First-principles data

[GGA-PBE] O3-NaNiO2 (R-3m), at 5 GPa: lattice constant a = 2.961 Å, lattice constant c = 15.43 Å, density = 4.834 g/cm³, mean distance to the nearest neighbour = 2.065 Å, mean distance from the Ni site to its 6 nearest neighbours = 1.977 Å [measured: NaNiO2 (monoclinic low-temperature form, C2/m) at ambient pressure: density = 4.72 g/cm³; NaNiO2 (rhombohedral high-temperature form, CsCl2I type, R-3m) at ambient pressure: a = 2.96, c = 15.77 Å (high-temperature form, stable above about 220 C, X-ray diffraction)]